Compound	Symmetry	Case	Method	Remark	Result
rhombohedral Zr-Fe compound ZrFe3	R-3m	-	r2SCAN	-	magnetic moment per atom 1.50 μB/atom
hexagonal barium calcium yttrium oxide BaCa2Y6O12	P-6	-	PBE0	-	formation energy -3.46 eV atom⁻¹
Ba2CrNbO6	P63/mmc	-	Boltzmann equation in r²SCAN+U	without scattering by spins	κ_lat anisotropy ratio (max/min) at 300 K from BTE calculations using r2SCAN with a Hubbard U correction 1.08; lowest directional κ_L at 300 K (r2SCAN+U, phonon BTE) 4.86 W m-1 K-1; isotropically averaged lattice contribution to the thermal conductivity at 300 K (DFT+U, r2SCAN functional) 5.11 W m-1 K-1
tetragonal Li-Sr-Ag compound Li2SrAg2	P4/mmm	(100) face	r2SCAN	-	E_surf 0.65 J/m^2
orthorhombic cesium yttrium zinc telluride CsYZnTe3	Cmcm	-	DD-r²SCANH with spin-orbit coupling	-	difference between the lowest direct and fundamental band gaps (E_dir − E_g) in DD-r2SCANH 0.03 eV
Heusler AlNbCo2	Fm-3m	(211) face	r2SCAN	-	E_surf 2.95 J/m^2
trigonal Ge2Sb2Te5	-	-	HSE06+D3	-	magnetic moment per atom 0.00 μB/atom
Heusler MnFe2Si	-	-	r²SCAN+DMFT at 600 K with a fixed double counting	-	visible light transmittance of a 10 nm metal film (DMFT) 15 %; energy gap of the paramagnetic phase in the DMFT optical-response calculation 0.0 eV; optical spectral weight ratio SW_DMFT/SW_band (0.5 eV cutoff) 37 %; DMFT-calculated linear absorption coefficient for 5000 nm light 17.6 per μm; reflectance at a wavelength of 5000 nm from dynamical mean-field theory 76 %; solar absorptance α_s of a planar surface (DMFT) 39.2 %
AsN9	P21/c	element: N, site: N2	the Bethe-Salpeter equation for an X-ray absorption spectrum (on r²SCAN's bands)	at one of N's 9 sites	σ_abs at the first N K-edge XAS peak (BSE) 2.38 Mb
La2Cu2Ga	Immm	-	r2SCAN	-	formation energy -0.34 eV atom⁻¹
tetragonal barium zirconium oxide Ba3Zr2O7	I4/mmm	-	r2SCAN	-	mass density 6.08 g/cc; decomposition energy (negative if stable) -1 meV per atom; atomization energy per atom 6.59 eV atom⁻¹
monoclinic Co-Pt-Bi compound CoPt3Bi8	P2/m	(10-2) face, no spin	r²SCAN+rVV10	-	E_surf 0.96 J/m^2